Calculated properties

DFT-LDA gives BaCaHfTiO$_{6}$ (space group I-4, no. 82) (-1.5% (001) biaxial strain) an energy relative to the unstrained cell of 6.057 meV/atom and a mean in-plane stress, positive in tension of -5.025 GPa.